Calculated properties

crystal; symmetry; case; functional; Li insertion capacity [mAh/g]
cubic NbO; Pm-3m; element: Li; derived from the filling of voids (the only filling that fitted); 80